Q: What does CCSD(T)//ωB97X-D3(BJ) give for gaseous (CH2SiH2)3 (name: 1,3,5-trisilacyclohexane)?
A: The IE_v is 10.35 eV and the adiabatic ionization energy is 9.48 eV.

Task: estimate the ωB97X-D3(BJ) result for the gas-phase insertion pathway from ZrF<sub>4</sub> + SiH<sub>2</sub> to Zr(SiH<sub>2</sub>F)F<sub>3</sub>.
Answer: reaction entropy change ΔS at 298 K and a pressure of 1 bar -127.3 J/(mol K) and zero-point energy difference (products minus reactants) 15.5 kJ mol⁻¹

Q: What does r2SCAN give for an Al–vacancy defect pair (Al<sub>Zr</sub>–V<sub>O</sub>) in ordered Hf<sub>0.5</sub>Zr<sub>0.5</sub>O<sub>2</sub> in Pc, #7 (ferroelectric orthorhombic phase with alternating (001) planes of Hf and Zr, q = +1, at the O site neighboring 2 Zr at 2.04–2.16 Å and 1 Hf at 2.13 Å) (remark: such values missed their lab check)?
A: The initial-state ΔE<sub>B</sub>(O 1s), defective minus perfect crystal, for a single atom 5.1 Å from the defect centre (lower signed value of 2 site types there) is 0.30 eV and the O 1s BE(defective) − BE(pristine), initial state only, single atom, higher-valued of 2 kinds of site at 5.1 Å from the defect centre is 0.41 eV.

Task: estimate the harmonic transition-state theory on rev-vdW-DF2 result for the transfer of one chlorine atom from ScCl<sub>3</sub>* to the surface, leaving ScCl<sub>2</sub>*, on Al/Sc-terminated Al<sub>3</sub>Sc(111) at an initial coverage of 16.4 Al* per nm² (surface cell area 1.16 nm²) (remark: this method missed its lab check on clean surfaces' barriers; the surface itself rearranges; the barrier may be too high, as the path starts above the reactants' lowest state; the layer rearranges into a lower form than its reference; may be too fast, as any rise to the separated fragments isn't counted).
Answer: 200 °C forward rate constant, log10(k/s⁻¹) 1.5, 300 °C forward rate constant, log10(k/s⁻¹) 3.5 and 400 °C forward rate constant, log10(k/s⁻¹) 4.9

Task: estimate the r2SCAN with spin–orbit coupling + Boltzmann transport with a constant mean free path result for orthorhombic CuTe (r2SCAN-relaxed structure, a < b < c) (remark: the same calculation in r2SCAN missed its lab check; without dispersion, so weakly bound layers or chains may lie too far apart; the lattice has imaginary phonons at 295 K in one or more functionals; so anisotropic that a polycrystal's value can lie far from the mean; numerically unsure, as it hardly conducts in one direction).
Answer: initial slope dρ_H/dB of the ordinary Hall resistivity for B ∥ a at 295 K (negative if electron-like) 0.269 ×10⁻¹⁰ m³/C, low-field Hall coefficient R<sub>0</sub> for H ∥ b at T = 295 K -1.53 ×10⁻¹⁰ m³/C, weak-field ordinary Hall constant at 295 K for a c-axis field (positive if hole-like) 1.06 ×10⁻¹⁰ m³/C and direction-averaged ordinary low-field Hall coefficient R<sub>H</sub> at 295 K (negative for electrons) -0.068 ×10⁻¹⁰ m³/C

Q: What does LDA give for Co at the Σ5 (210)[001] symmetric tilt grain boundary in fcc Rh (substituting for Rh, 3.1 solute atoms per nm²)?
A: The magnetic moment of the Co solute is 1.47 μB.

Q: What does HSE06 on r2SCAN geometries give for a Zn atom (neighbours O at 1.96, 2.01, 2.02 and 2.03 Å; nearest metal Zn at 2.80 Å; 5.07 Å from the defect) at an O vacancy holding one H (charge 0; as H on metal; the missing O was bonded to 1 In, 1 Ga and 1 Zn; nearest metals In at 1.8 Å, Zn at 2.0 Å, Ga at 2.3 Å, In at 3.7 Å and Zn at 4.1 Å) in low-density non-crystalline InGaZnO<sub>4</sub> (mass density 4.75 g/cm³) (remark: not checked against measurements; a learned potential made the glass; the isotropic part lacks core polarization; this form is never the stable one in HSE06)?
A: The ⁶⁷Zn isotropic hyperfine parameter A<sub>iso</sub> is 8.6 MHz, the ⁶⁷Zn hyperfine coupling A<sub>xx</sub> (smallest-magnitude principal value) is 7.9 MHz, the principal ⁶⁷Zn hyperfine coupling constant of intermediate magnitude is 8.0 MHz and the largest-magnitude ⁶⁷Zn A-tensor principal component is 9.9 MHz.

Q: What does ωB97X-D3(BJ) give for the exit-channel complex of the protolysis HfF<sub>4</sub>(g) + HI(g) → HfF<sub>3</sub>I(g) + HF(g) (spin singlet)?
A: The d(H–F) for the bond formed by the reaction is 0.95 Å and the H-F MBO (bond formed on reaction) is 0.87.